Calculated properties

Compound	Space group	Case	Method	Remark	Result
sodium platinum scandium iodide NaPtSc6I12	R-3, rhombohedral	-	hybrid DFT (HSE06)	-	calculated min. direct gap 0.67 eV
Sn2SbSe6	P-31m, trigonal	-	r2SCAN+rVV10	-	bulk elastic modulus 30 GPa
intermetallic ReRh	Pnma, orthorhombic	-	DFT (r2SCAN)	-	root mean square Fermi velocity 4.95 10⁵ m/s; unscreened plasma frequency along a 5.52 eV; ω_p,b 5.23 eV; ħω_p,c 4.80 eV
PoO(TeO3)	Pca21, orthorhombic	-	r2SCAN+rVV10	-	volume per atom 15.0 Å³ per atom
CuPdSi2O6	Pmna	-	r2SCAN+U+rVV10	-	heat of formation -2.03 eV atom⁻¹
beryllium selenide Be8Se9	Cm, monoclinic	-	r2SCAN+rVV10	-	heat of formation -0.84 eV atom⁻¹
barium neodymium cadmium hydride Ba2Nd2Cd2H	I-4, tetragonal	face: (0 0 1)	r2SCAN+rVV10	with most of the surface rearranged	proportion of the equilibrium crystal habit covered by {001} faces 42 %
strontium iron titanium oxide Sr2FeTiO6	P4/mmm, tetragonal	-	r2SCANh	-	heat of formation -2.87 eV atom⁻¹
Sr3SbBr3	Pmma, orthorhombic	-	DFT (r2SCAN)	-	calculated E_gap 1.65 eV
intermetallic PrYPt	Pnma, orthorhombic	-	DFT-PBEsol	4f moments left out	net magnetic moment μ 0.00 μB per atom
potassium nickel germanide KNi10Ge5	P4/m, tetragonal	-	DFT (r2SCAN)	-	volume per atom 13.6 Å³ per atom
(111) intermetallic RhPdIn2 surface	Fm-3m, cubic	-	r2SCAN+rVV10	-	vacuum work function 4.49 eV